wurtzite zinc monoxide, substitutional Tc on the Zn site, charge +1, spin 2, about Cs symmetry, nucleus: Zn with 4 O at 1.93 to 2.03 Å, 2.99 Å from the atom with the most spin, mean of 2 alike by HSE06 (remark: the isotropic part lacks core polarization) -> ⁶⁷Zn isotropic hyperfine interaction A$_{iso}$ 3.65 MHz, axial hyperfine parameter b(⁶⁷Zn) (where A∥ = a + 2b) 0.14 MHz